First-principles data

Y3Zn2Ga [P4/mmm], (110) face, 7.5 Å film
functional: WC
remark: doubtful: it includes the strain energy of another functional's geometry
surface energy: 1.32 J/m2

In2S3 [R-3c], Cr substituting for In, 1 in 12
functional: PBEsol+DMFT
largest lasting moment of a d shell in the paramagnet: 3.141 μB
largest instantaneous moment of a d shell: 3.347 μB

Nb4W2C5 [C2], phosphorus on the carbon site (site 4 of 5), 1 in 15
functional: HSE06
density of states within about 0.4 eV of the Fermi level: 0.356 states/eV per atom

Ti2VSn, (110) thin film, about 12 Å thick (on the ordered crystal's own axes), with Ge for the outermost Sn
functional: PBEsol
theoretical band gap: 0.00 eV

RbAlSbH [R3m], neutral Rb vacancy, 32-atom cell, from the pure elements
functional: r2SCAN
formation energy: 2.56 eV

CaAgGe2 [Pnma]
functional: MACE-MPA-0 (machine-learned potential)
shear modulus (Hill average): 22.47 GPa
Young's modulus (Hill average): 58.68 GPa
Poisson's ratio (Hill average): 0.306
longitudinal speed of sound in a polycrystal: 3.800 km/s
transverse speed of sound in a polycrystal: 2.009 km/s
elastic Debye temperature: 239.1 K

Cu5Zn2Al [I4/mmm], (100) face, 3.7 Å film
functional: HSE12s
remark: doubtful
work function: 4.15 eV

Hg3Zn3S4Se2 [Pmm2], neutral hydrogen in an interstitial position, 24-atom cell, from the pure elements
functional: LDA
remark: doubtful: it includes the strain energy of another functional's geometry
formation energy: 0.99 eV

rutile SnO2 [P42/mnm], Br substituting for O, 1 in 16
functional: PBEsol
substitution energy: 4.43 eV

MgAg2GeSe4 [I-4], (100) surface, 11.9 Å film
functional: PBEsol
ionization energy: 5.97 eV

silver thioarsenate (Ag3AsS4) [Pmn21], sodium on the silver site (site 2 of 2), 1 in 12
functional: PBEsol
substitution energy: -1.60 eV

ScVCr2O6 [R3]
functional: r2SCAN
lattice constant a: 5.073 Å
lattice constant c: 13.73 Å

SrUSe2O8 [P-1], sulfur on the oxygen site (site 5 of 8), 1 in 16
functional: PBEsol
lattice constant a: 5.966 Å
lattice constant b: 6.820 Å
lattice constant c: 11.45 Å
mean distance from the doped site to its nearest neighbour: 2.162 Å
change in volume per atom: 6.020 %

orthorhombic MnCoGe, (010) face, 5.6 Å film
functional: PBEsol
work function: 4.64 eV

InAl2BAs4 [R3m], (11-20) face, 9.8 Å film
functional: r²SCAN+D3(BJ)-ATM
remark: doubtful: it includes the strain energy of another functional's geometry
surface energy: 0.59 J/m2

Cr3Ru [P4/mmm], (110) face, 6.0 Å film
functional: PBEsol
remark: doubtful
net magnetic moment: 0.24 μB/atom

PtNi2 [Cmcm], (010) face, 11.0 Å film
functional: r2SCAN
mean distance to the nearest neighbour: 2.498 Å
distance between the film's outermost nuclei: 9.037 Å
shortest distance between two atoms: 2.444 Å

Hf5S5Se3Te2 [Cm], isolated sheet, 1 layer
functional: HSE06+D3
cleavage energy: 0.23 J/m2

SrCu2SnSb2 [P-3m1], Te substituting for Sb, 1 in 8
functional: r²SCAN+SOC
density of states within about 0.4 eV of the Fermi level: 0.210 states/eV per atom

Ag4Hg2SiGeS6Te2 [Pm]
functional: r2SCAN
theoretical band gap: 0.34 eV

L21 VNi2Al, iron on the nickel site, 1 in 16
functional: r2SCAN
remark: doubtful
substitution energy: 0.18 eV

Fe4Al3Si [P4/mmm]
functional: PBEsol
elastic constant C13: 145.7 GPa
elastic constant C33: 314.4 GPa
elastic constant C44: 155.2 GPa
largest spin moment on one atom: 0.708 μB
Poisson's ratio (Hill average): 0.252
longitudinal speed of sound in a polycrystal: 7.725 km/s

ZnHfN2 [I-42d], (110) surface, 5.0 Å film
functional: r2SCAN
ionization energy: 3.88 eV

InAl3N4 [Amm2], neutral aluminum-on-indium antisite defect, 32-atom cell
functional: DD-r²SCANH
theoretical widest gap near the Fermi level: 4.218 eV
theoretical gap between filled and empty levels: 4.218 eV